Simulation summary

With HSE06 ΔSCF on r2SCAN geometries, we obtain for an O atom (neighbours Ga at 1.88 Å (which has 4 O), Zn at 1.96 Å (4 O), In at 2.06 Å (6 O)) in non-crystalline In–Ga–Zn oxide with [In]:[Ga]:[Zn] = 2:2:1 (defect-free, quenched sample 4) (remark: not checked against measurements; a learned potential made the glass) an O 1s core-level shift (CLS) from the mean O binding energy in the pristine film of -0.78 eV.
With r2SCAN ΔSCF on r2SCAN+rVV10 geometries, we obtain for an O atom (bonded to C and Si; O-C 1.42 Å, O-Si 1.64 Å) of intact adsorbed Si(OEt)4 on clean surface of InGaZnO4 in the amorphous phase (coverage 0.86 per nm²) (remark: not checked against measurements; one small patch, and a learned potential made the glass; at best metastable, as a reacted form is lower) a ΔE_B(O 1s) relative to O bound to C and Si in gaseous Si(OC₂H₅)₄ of 0.06 eV, an initial-state part of the O 1s shift (relative to O bonded to C and Si in gaseous Si(OEt)4) of 1.00 eV and a final-state (screening) part of the O 1s shift (relative to O bonded to C and Si in gaseous Si(OEt)4) of -0.94 eV.
With r2SCAN ΔSCF on r2SCAN+rVV10 geometries, we obtain for an O atom (in ClMoO2; bonded to Mo, and to Zn of the surface) of reacted MoO2Cl2 (split into ClMoO2 (on F, O and Zn) and Cl (on Zn)) on fluorinated wurtzite ZnO(10-10), with 11.9 F per nm² (coverage 0.75 per nm²) (remark: not checked against measurements; the surface is metastable, as it has a lower form; other products may be lower; less sure, as electrons probably drifted into a level that the hole pulls down) a ΔE_B(O 1s) relative to Mo-bonded O in MoO2Cl2 gas of -0.56 eV and a final-state contribution to the O 1s core-level shift relative to O bonded to Mo in gas-phase MoO2Cl2 of -1.38 eV.
With PBEsol ΔSCF on HSE06 geometries, we obtain for an O atom (bonded to 3 Hf at 2.05 to 2.19 Å; 5.0 Å from the defect's centre; 4.3 Å into the amorphous HfO2 from the interface) at an O vacancy (charge +2; 1.7 Å into the amorphous HfO2 from the interface) in a stack of non-crystalline HfO2 layer over a non-crystalline Al2O3 underlayer (remark: atoms' shifts narrowly missed their lab check; one small model of the interface; includes a wider rearrangement of the stack) an O 1s binding energy shift relative to the average inside the defect-free amorphous HfO2 of 0.71 eV, an initial-state component of the O 1s binding-energy shift, referenced to the average peak position inside the pristine a-HfO2 of 0.68 eV and a core-hole relaxation contribution to the O 1s chemical shift vs. the defect-free a-HfO2 interior average of 0.03 eV.
With r2SCAN ΔSCF on r2SCAN+rVV10 geometries, we obtain for an O atom (bonded to H and O, and to Al of the surface) of intact adsorbed H2O2 on Al2O3(0001) (α phase, clean surface) (coverage 0.73 per nm²) (remark: not checked against measurements; less sure, as electrons probably drifted into a level that the hole pulls down) an O 1s binding energy shift relative to the O atom bonded to H and O in gas-phase H2O2 of -0.11 eV and a final-state (screening) part of the O 1s shift (relative to O bonded to H and O in gaseous H2O2) of -1.93 eV.
With r2SCAN ΔSCF, we obtain for the V_{In}-H_{i} complex in bixbyite In2O3 (charge -2, on the In site with 6 O at 2.13 to 2.23 Å, atom: O with 1 H at 0.99 Å and 3 In at 2.21 to 2.32 Å, 1.0 Å from the defect) (remark: such values missed their lab check) an O 1s core-level shift (CLS) referenced to the ideal bulk crystal of 0.78 eV, an initial-state contribution to the O 1s core-level shift relative to the perfect crystal of 0.06 eV and a core-hole screening component of the oxygen 1s XPS chemical shift vs. the defect-free crystal of 0.72 eV.
Calculations on an O atom (bonded to 3 W at 2.04 to 2.20 Å; 1.3 Å outside the electrode's outer plane) in a stack of a-Al2O3 between two W(110) contacts (6.2 extra O/nm²) with PBEsol ΔSCF on r2SCAN geometries (remark: atoms' shifts narrowly missed their lab check; one small model of the interface; the stack has a lower, rebuilt form; the shift's zero is unsure by a few tenths of an eV) yield a ΔBE(O 1s) vs. the mean in amorphous Al2O3 at 3–5.5 Å from the metal of -1.09 eV, an initial-state shift of the oxygen 1s binding energy from its average in the amorphous Al2O3 at distances of 3 to 5.5 Å from the metal of 0.73 eV and a screening contribution to the O 1s binding energy shift relative to the average at 3–5.5 Å from the metal in amorphous Al2O3 of -1.82 eV.
Calculations on an O atom (bonded to C; one of 3 alike) of intact adsorbed Co(CO)3(NO) on bare CoSi2(111), ending in a Si-Co-Si trilayer (coverage 0.91 per nm²) with PBEsol ΔSCF on r2SCAN+rVV10 geometries (remark: not checked against measurements; at best metastable, as a reacted form is lower) yield an O 1s binding energy shift relative to O bonded to C in gas-phase Co(CO)3(NO) (work function of the adsorbate-free surface added) of -2.00 eV.